DFT results

compound; case; method; breaking Zr–Cl bond length [angstrom]; bond order (Mayer) of the Zr–Cl bond undergoing cleavage; breaking H–Si bond length [angstrom]; bond order (Mayer) of the H–Si bond undergoing cleavage; r(Zr–Si) for the bond being formed [angstrom]; Zr–Si Mayer bond order (forming bond)
activated complex of the gas-phase reaction in which SiH4 silylates ZrCl4 to yield Zr(SiH3)Cl3 and HCl; on the singlet surface; ωB97X-D3(BJ); 2.68; 0.48; 2.09; 0.16; 2.78; 0.79